Computed values

formula & method & W$_{sep}$ [J/m²] & closest atomic contact across the interface [Å] & potential step due to the interface dipole [eV] \\
\hline
magnesium aluminate (111)/hexagonal molybdenum disulfide (0001) & r2SCAN+rVV10 & 0.913 & 2.33 & -0.902 \\